Calculated properties

We ran transition-state theory on r2SCAN+rVV10 on the reaction SiH4 → SiH3* + H* (dissociative adsorption) on bare HfO₂(1̄11) (monoclinic) (slab area 1.31 nm² per cell) (remark: this method missed its lab check on barriers; a higher saddle may lie on the way) and found that its log10(k/s⁻¹) from the adsorbed state at 100 °C is 11.1, its log10(k/s⁻¹) from the adsorbed state at 200 °C is 11.6, its log10(k/s⁻¹) from the adsorbed state at 300 °C is 11.9 and its log10(k/s⁻¹) from the adsorbed state at 400 °C is 12.2. When the ligand transfer F* + TiCl4 → Cl* + TiFCl3, which hands Cl to a top Zr atom (originally bonded to 5 F and 3 O; already with 1 Cl in place of as many F) on fluorinated monoclinic ZrO₂(1̄11) surface at a F coverage of 18.0 nm⁻² (1.33 nm^2 surface supercell) is calculated with HSE06-D3(BJ)//r2SCAN+rVV10 (remark: not checked against measurements; the starting surface has a lower form; the surface is metastable, as it has a lower form), the lowest bound-state energy found, referenced to the separated reactants is -1.33 eV. We ran PBEsol on HSE06 geometries on Fe replacing Ga neighboring Zn replacing Ga in monoclinic gallium oxide (charge +2, spin 3, on the Ga site with 4 O at a mean 1.84 Å and the Ga site with 6 O at a mean 2.00 Å, about C1 symmetry, nucleus: Zn with 4 O at 1.89 to 2.00 Å, part of the defect, 3.3 Å from the atom with the most spin) (remark: the ground state is unsure; not a gapped ground state in this method; the isotropic part lacks core polarization) and found that its ⁶⁷Zn Fermi contact parameter a is -1.09 MHz and its ⁶⁷Zn anisotropic hyperfine constant b (A∥ = a + 2b) is 0.60 MHz. When F_i in a-In-Ga-Zn-O (In:Ga:Zn = 4:1:1) (site where it relaxes to a fluoride ion in charge state -1, F coordinated to two In atoms at 2.20 and 2.26 Å, E_F at the CBM, relative to ½F₂) is calculated with HISS (remark: a learned potential made the glass; not checked against measurements; one site in one model; includes a lasting rearrangement of the glass), the defect formation energy E^f[X^q] for q = -1 is -3.52 eV. When RhCl(PF₃)(a) → Rh(PF₃)(a) + Cl(a) on the Rh(100) facet is calculated with harmonic transition-state theory on rev-vdW-DF2 (remark: this method missed its lab check on barriers), the lg(k_fwd/s⁻¹) at 200 °C is 11.4, the lg(k_fwd/s⁻¹) at 300 °C is 11.5 and the lg(k_fwd/s⁻¹) at 400 °C is 11.6. We ran rev-vdW-DF2 on the surface reaction CO(ad) → C(ad) + O(ad) on Mo(110) with coadsorbed iodine at 6.2 atoms/nm² (cell cross-section 1.12 nm^2) (remark: this method missed its lab check on clean surfaces' barriers; the barrier may be too high, as the path starts above the reactants' lowest state) and found that its activation barrier relative to the adsorbed reactant is 1.21 eV, its E_a,rev (from separately adsorbed products) is 2.53 eV and its transition-state destabilization relative to the clean surface, both energies referenced to the gas (positive = less stable) is 0.60 eV. We ran PBEsol on r2SCAN geometries on In interstitial in a-Ru₃₇Ta₃₇N₂₆ (initially placed in the largest voids and relaxed, averaged over sites) (remark: the same calculation in r2SCAN missed its lab check; a learned potential made the glass; single hops understate the barrier to diffusion) and found that its smallest single-jump activation barrier is 1.82 eV and its E_sol at the saddle point of the easiest hop, referenced to bulk In is 3.32 eV. When a single Os adatom on the Ru(101̄0) surface is calculated with r2SCAN+rVV10 (remark: this method missed its lab check on barriers; the program warned about an electronic state; functionals disagree on its spin; the slab's magnetism may be an artefact), the activation barrier for atomic exchange between the adatom and the surface layer is 1.578 eV. When Ti on In's site next to Zn on In's site in bixbyite In2O3 in Ia-3 (charge +1, spin 1/2, on the In site with 6 O at a mean 2.19 Å and the In site with 6 O at a mean 2.19 Å, about C1 symmetry, nucleus: In with 6 O at 2.12 to 2.29 Å, 4.79 Å from the atom with the most spin) is calculated with DFT-HSE06 (remark: a lower, rearranged state exists; the isotropic part lacks core polarization), the ¹¹⁵In HFC tensor principal value closest to zero is -40.2 MHz, the principal ¹¹⁵In hyperfine coupling constant of intermediate magnitude is -44.6 MHz and the A(¹¹⁵In) principal value (largest in magnitude) is -44.8 MHz. We ran B2GP-PLYP-D3(BJ)//ωB97X-D3(BJ) on the gas-phase dissociative electron attachment e⁻ + Co(CO)2(NO)(PMe3) → Co(CO)2(NO)⁻ + PMe3 (remark: not checked against measurements) and found that its thermochemical threshold at 0 K is 0.37 eV. When zb-GaN:Sr,Ge with Sr on 4.17% and Ge on 4.17% of cation sites (stress-free, Ga₄₄Sr₂Ge₂N₄₈ SQS supercell, one configuration) is calculated with DFT-r2SCAN (remark: not checked against measurements), the relative energy (wurtzite phase = 0) is 32.6 meV per formula unit. When an extra Ta atom in amorphous Al2O3 (charge 0, mean over cells) is calculated with PBEsol on r2SCAN geometries (remark: not checked against measurements; a learned potential made the glass; a lower path may be missing), the migration barrier over 10 Å from the lowest-energy site is 4.50 eV. We ran r2SCAN with HSE06 band edges on Ir replacing Ta in orthorhombic strontium bismuth tantalate in Cmc2₁ (remark: spin-orbit coupling matters here, and is left out; less sure for a partly filled d or f shell; a charge may not be stable; the host's gap is unsure) and found that its charge-state transition level (+/2+) referenced to the VBM is 0.82 eV and its charge-state transition level (+/2+) under the CBM is 2.94 eV. When an N atom (bonded to 3 Si at 1.70 to 1.76 Å; 2.9 Å from the defect's centre; 6.2 Å into the amorphous Si3N4 from the other interface) at an N vacancy (charge 0; spin moment 1 μB; 6.2 Å into the amorphous Si3N4 from the interface) in a stack of SiO2 on Si3N4 is calculated with r2SCAN ΔSCF on HSE06 geometries (remark: atoms' shifts narrowly missed their lab check; one small model of the interface; the mean of any spin-split line), the N 1s CLS vs. mean BE inside defect-free a-Si₃N₄ is -0.09 eV. When Ni replacing Al in alpha-alumina (charge -1, spin 1, about C3 symmetry, nucleus: Ni with 6 O at 1.98 to 2.07 Å, part of the defect and with the most spin) is calculated with DFT-HSE06 (remark: transition-metal guests' couplings missed their lab check; much of the isotropic part may be the PAW potential's error; the orbital term is left out, and may be large), the A_iso(⁶¹Ni) is 73.5 MHz. We ran DFT-HSE06 on Fe replacing Ga neighboring In replacing Ga in wurtzite gallium nitride in P6₃mc (charge 0, spin 5/2, about Cs symmetry, nucleus: Fe with 4 N at 1.95 to 1.98 Å, part of the defect and with the most spin) (remark: transition-metal guests' couplings missed their lab check; the orbital term is left out, and may be large) and found that its isotropic ⁵⁷Fe hyperfine coupling constant A_iso is -15.4 MHz and its ⁵⁷Fe dipolar hyperfine parameter A_dip (A∥ = A_iso + 2A_dip) is -0.09 MHz.